With HSE06, we obtain for the (001) surface plane of Pd3Mn2 in I4/mmm (t_film = 15.5 Å) (remark: not the ground state) an electronic density of states near the Fermi level (within about 0.2 eV) of 0.282 states/eV per atom, a spin polarisation near the Fermi level of -20.09 % and a maximum spin magnetic moment on a single atom of 4.419 μ_B.
Calculations on the (10-10) surface plane of InRuSc in P-62m (t_film = 4.4 Å) with LDA yield an electronic density of states near the Fermi level (within about 0.2 eV) of 0.639 states/eV per atom.
Calculations on the (110) surface plane of Al2PdPt2Zr3Mg in Amm2 (t_film = 5.2 Å) with PBEsol yield an electronic density of states near the Fermi level (within about 0.2 eV) of 0.825 states/eV per atom.
Calculations on the (100) surface plane of NiLaSiN in P4/nmm (t_film = 3.8 Å) with r2SCAN yield an electronic density of states near the Fermi level (within about 0.2 eV) of 0.283 states/eV per atom.
With r2SCAN+D3(BJ), we obtain for the (101) surface plane of IrO2 in P42/mnm (t_film = 7.7 Å) an electronic density of states near the Fermi level (within about 0.2 eV) of 0.505 states/eV per atom.
With LDA, we obtain for Hf3Zr2Mn in Cmmm an electronic density of states near the Fermi level (within about 0.2 eV) of 0.692 states/eV per atom.
With HSEsol, we obtain for AlGa4Co5 in P4/mmm an electronic density of states near the Fermi level (within about 0.2 eV) of 0.254 states/eV per atom.
With HSEsol, we obtain for the (101) surface plane of MnSrSb2 in P4/nmm (t_film = 12.2 Å) (remark: not the ground state) an electronic density of states near the Fermi level (within about 0.2 eV) of 0.171 states/eV per atom, a spin polarisation near the Fermi level of 62.61 % and a maximum spin magnetic moment on a single atom of 4.218 μ_B.
With r2SCAN, we obtain for the (11-20) surface of YInSn in P3m1 (4.6 Å film) an electronic density of states near the Fermi level (within about 0.2 eV) of 0.605 states/eV per atom.
With HSE06, we obtain for In2Te in Cmcm an electronic density of states near the Fermi level (within about 0.2 eV) of 0.303 states/eV per atom.
Calculations on the (010) surface plane of InAg2Sr2 in C2/c (t_film = 9.1 Å) with LDA yield an electronic density of states near the Fermi level (within about 0.2 eV) of 0.588 states/eV per atom.
With PBEsol, we obtain for a (10-10) film of Zn3AuPt2Y3 (ca. 13 Å thick) an electronic density of states near the Fermi level (within about 0.2 eV) of 0.705 states/eV per atom.